stibnite Sb2S3 (Pnma): theory against experiment

Density: calculated: rev-vdW-DF2 4.61 g/cm³; HSE06+D3 4.581 g/cm³; r2SCAN+D4 4.53 g/cm³; HSEsol 4.66 g/cm³; r2SCAN+rVV10 4.56 g/cm³; r2SCAN+D3(BJ) 4.61 g/cm³ | measured: 4.63 g/cm³ (stibnite, calculated from X-ray cell)
Cohesive energy: calculated: the RPA on formation and cohesion (on r2SCAN's orbitals) 3.04 eV/atom; r2SCAN 3.08 eV/atom; RPA, on the r2SCAN+rVV10 structure 3.04 eV/atom; diffusion Monte Carlo on cohesion (with LDA's fixed nodes) 3.11 eV/atom; diffusion Monte Carlo, on the r2SCAN+rVV10 structure 3.04 eV/atom; r2SCAN+rVV10 3.28 eV/atom | measured: 3.12 eV per atom (heats of formation)
Direct gap: calculated: PBE0 2.70 eV; r2SCAN 1.63 eV; GLLB-SC 2.31 eV; r2SCAN+rVV10, corrected for spin-orbit coupling 1.48 eV; mTASK 2.17 eV; HSE06 1.96 eV; GW (G0W0 from r2SCAN) 2.05 eV; rev-vdW-DF2 1.22 eV; mTASK, on the r2SCAN+rVV10 structure 2.17 eV; r2SCAN+rVV10 1.59 eV; LDA 1.14 eV; PBEsol 1.20 eV; vdW-DF3-opt2 1.24 eV; r2SCAN50 3.96 eV | measured: 1.72 eV (smallest direct gap, single crystal, optical absorption)